DFT results

According to GGA-PBEsol, the Ruddlesden-Popper phase Sr2TiO4 (vanishing stress tensor) (remark: not checked against measurements) has an energy relative to 1 perovskite SrTiO3 + 1 rock-salt SrO of -196.2 meV per formula unit.